Simulation summary

Calculations on Co at the Σ5 (310)[001] symmetric tilt grain boundary in fcc Ir (dopant on Ir site, 4.28 dopant atoms/nm²) with LDA (remark: the solute's site lies off the boundary plane) yield a local magnetic moment on the Co solute of 0.91 μB.